monoclinic Fe13Co2 (C2/m) | DFT (PBEsol) | formation energy: 0.0 eV/atom
rhombohedral Ba2CaB6O12 (R-3) | r2SCAN meta-GGA | formation energy: -2.9 eV/atom
Pb2H2Cl4 (P21/c) | r²SCAN+rVV10 | formation energy: -0.7 eV/atom
hexagonal SrPdSb (P6_3/mmc) | SevenNet-0 (machine-learned potential) | formation energy: -0.9 eV/atom
cubic MgZrCo2 (Fm-3m) | optB88-vdW (remark: doubtful: it includes the strain energy of another functional's geometry) | formation energy: -0.3 eV/atom
hexagonal UPtGa (P-62m) | GAM (remark: doubtful) | formation energy: -0.8 eV/atom
tetragonal HfZr4C4O (I4/mmm) | r2SCAN meta-GGA | formation energy: -1.4 eV/atom
triclinic CaCdGe2As4 (P1) | r2SCAN meta-GGA | formation energy: -0.3 eV/atom
monoclinic CoAl2Ga2 (C2/m) | DFT-LDA (remark: doubtful: it includes the strain energy of another functional's geometry) | formation energy: -0.3 eV/atom
Ag2CuSnS4 (I-42m) | r2SCAN meta-GGA | formation energy: -0.3 eV/atom
Sc3GaSe3S3 (R3) | MACE-MPA-0 (machine-learned potential) | formation energy: -1.4 eV/atom
trigonal LaScAl2O6 (P-3m1) | r2SCAN meta-GGA (remark: doubtful: it includes the strain energy of another functional's geometry) | formation energy: -3.4 eV/atom